When melt-quenched amorphous TiO2–La2O3 (80.2 mol% TiO2, 19.8 mol% La2O3) is calculated with r2SCAN (remark: a learned potential made the glass), the static dielectric constant ε0 is 28.275. We ran r2SCAN with HSE06's shift on melt-quenched amorphous Ge14As18Se68 (at.%) (remark: a learned potential made the glass; this method failed a lab check: Tauc gap, between like materials) and found that its computed Tauc band gap is 1.795 eV. We ran r2SCAN+rVV10 on melt-quenched amorphous Ga2O3–SnO2 (77 mol% Ga2O3, 23 mol% SnO2) (remark: a learned potential made the glass; this method failed its lab check; its conductivities tend to be low) and found that its thermal conductivity (Allen-Feldman, 100 K) is 0.483 W/mK, its thermal conductivity (Allen-Feldman, 150 K) is 0.651 W/mK, its thermal conductivity (Allen-Feldman, 200 K) is 0.764 W/mK, its thermal conductivity (Allen-Feldman, 250 K) is 0.842 W/mK, its thermal conductivity (Allen-Feldman, 400 K) is 0.965 W/mK and its thermal conductivity (Allen-Feldman, 500 K) is 1.00 W/mK. We ran HSE06 on melt-quenched amorphous Si0.72Sc0.28O1.17N0.46 (remark: a learned potential made the glass) and found that its computed bandgap with tail states is 4.305 eV. We ran r2SCAN+rVV10 on melt-quenched amorphous SiO2–MgO (63 mol% SiO2, 37 mol% MgO) (remark: a learned potential made the glass; this method failed its lab check; its conductivities tend to be low) and found that its kAF (T = 300 K) is 0.987 W/mK and its thermal diffusivity coefficient at room temperature is 0.483 mm²/s. We ran r2SCAN+rVV10 on amorphous Ge36Se32Te32 (remark: a learned potential made the glass) and found that its density is 4.832 g cm⁻³, its Young's modulus is 19.009 GPa, its average CN is 2.727, its average bond distance is 2.525 angstrom and its formation energy per atom is -0.066 eV per atom. We ran r2SCAN+rVV10 on amorphous Al73Si22Ba5 oxide (remark: a learned potential made the glass) and found that its density is 3.075 g cm⁻³, its Young's modulus is 110.753 GPa, its avg. CN of cations is 4.589, its average bond distance is 1.867 angstrom and its formation energy per atom is -3.162 eV per atom. When interstitial B in amorphous HfAl2O5 is calculated with HSE06 (remark: this method failed its lab check; a learned potential made the glass), the standard deviation over sites of the +3/+2 transition level above the valence band edge is 0.38 eV, the standard deviation over sites of the +2/+1 transition level above the valence band edge is 0.61 eV and the standard deviation over sites of the +3/+1 transition level above the valence band edge is 0.41 eV. We ran r2SCAN on melt-quenched amorphous Zr0.54Y0.46O1.64N0.09 (remark: a learned potential made the glass) and found that its static dielectric constant ε0 is 20.643. When a-Fe55Co22Mo10B13 (at.%) is calculated with r2SCAN (remark: a learned potential made the glass), the specific heat capacity in the harmonic approximation at 100 K is 0.225 J/(g K), the specific heat capacity in the harmonic approximation at 150 K is 0.310 J/(g K), the specific heat capacity in the harmonic approximation at 200 K is 0.357 J/(g K), the specific heat capacity in the harmonic approximation at 250 K is 0.386 J/(g K), the specific heat capacity in the harmonic approximation at room temperature is 0.404 J/(g K) and the specific heat capacity in the harmonic approximation at 400 K is 0.425 J/(g K). When a vanadium substitutional on aluminum in melt-quenched amorphous O60La20Al20 (arithmetic mean over sites) is calculated with HSE06 (remark: this method missed its lab check; a learned potential made the glass; only 3 of 6 sites gave a value; often inside a band), the vertical charge transition level above the VBM, charge 0 to -1 is 5.85 eV and the EC − Et, vertical transition 0 → -1 is -0.52 eV. We ran r2SCAN+rVV10 on amorphous Ag11Te89 (remark: a learned potential made the glass) and found that its specific heat capacity in the harmonic approximation at 500 K is 0.198 J/(g K) and its specific heat capacity in the harmonic approximation at 600 K is 0.198 J/(g K).